Calculations on Ge2N2O in Cmc2_1 (+2.4% uniaxial deformation along [001]) with PET-OMat-S (machine-learned potential) yield an energy relative to the unstrained cell of 5.576 meV/atom and a uniaxial stress, positive in tension of 5.230 GPa.